Calculations on neutral C in an interstitial position in Ta2O5 (Cmmm) (relative to the pure elements, supercell of 28 atoms) with HSE (remark: doubtful: it includes the strain energy of another functional's geometry) yield a ΔEf of 3.78 eV.

With SevenNet-0 (machine-learned potential), we obtain for a neutral Pt vacancy (next to 4 In and 8 Pt) in WPt6In (P4/mmm) (relative to the pure elements, supercell of 32 atoms) a ΔEf of 0.86 eV.

Calculations on a neutral Si vacancy in CoTi2Si2 (P4/mbm) (relative to the pure elements, supercell of 30 atoms) with r²SCAN yield a ΔEf of 3.43 eV.

Calculations on a neutral In vacancy in In2AsBi (P-4m2) (relative to the pure elements, supercell of 32 atoms) with rSCAN (remark: doubtful: it includes the strain energy of another functional's geometry) yield a ΔEf of 2.06 eV.

Calculations on a neutral S vacancy in Zr2AgS4 (I41/amd) (relative to the pure elements, supercell of 28 atoms) with PET-OMat-S (machine-learned potential) yield a ΔEf of 2.89 eV.

With r²SCAN, we obtain for a neutral Sn vacancy (site 1 of 2) in SnSi6 (Cm) (42-atom simulation cell, Sn-rich chemical potentials) (remark: doubtful: it includes the strain energy of another functional's geometry) a ΔEf of 2.26 eV.

With MACE-MPA-0 (machine-learned potential), we obtain for a neutral Co self-interstitial in CoAl2 (P4/mmm) (24-atom simulation cell, Al-rich chemical potentials) a ΔEf of 0.48 eV.

Calculations on a neutral Ti vacancy in TiMo5Al2 (P-4m2) (relative to the pure elements, supercell of 32 atoms) with PET-OMat-S (machine-learned potential) yield a ΔEf of 3.32 eV.

Calculations on a neutral Zn vacancy in Ba2MnZn2As2O2 (I4/mmm) (relative to the pure elements, supercell of 36 atoms) with GGA-PBEsol yield a ΔEf of 0.18 eV.

With MACE-MPA-0 (machine-learned potential), we obtain for a neutral Ag-on-Zn antisite (site 3 of 3) in Ca2AgZn4Ge3 (P-4m2) (relative to the pure elements, supercell of 30 atoms) a ΔEf of 0.24 eV.

With SOGGA11, we obtain for a neutral Sb vacancy (site 3 of 3) in Sr2CaPd3Sb4 (P-4m2) (relative to the pure elements, supercell of 30 atoms) (remark: doubtful: it includes the strain energy of another functional's geometry) a ΔEf of 1.52 eV.

With r²SCAN, we obtain for neutral H in an interstitial position in Ni6InSb (P-6m2) (relative to the pure elements, supercell of 24 atoms) a ΔEf of -0.25 eV.